{"compound": "Y4IrAl12", "space_group": "Im-3m", "method": "r²SCAN", "elastic constant (C11) [GPa]": 184, "elastic constant (C12) [GPa]": 46.3, "elastic constant (C44) [GPa]": 73.2}